Task: estimate the r²SCAN+U result for CaV$_2$(PO$_4$)$_2$ in C2/c.
Answer: average Ca Bader charge 1.67 e, average V Bader charge 1.58 e, average P Bader charge 3.88 e and average O Bader charge -1.57 e

Q: What does r²SCAN give for Zr$_2$Se in P4/nmm?
A: The average Zr Bader charge is 0.66 e and the average Se Bader charge is -1.31 e.

Q: What does r²SCAN give for WPt$_5$ in P-62m?
A: The average W Bader charge is 1.44 e and the average Pt Bader charge is -0.29 e.

Q: What does r²SCAN give for YHf$_5$N$_6$ in C2/m?
A: The average Y Bader charge is 1.76 e, the average Hf Bader charge is 2.06 e and the average N Bader charge is -2.01 e.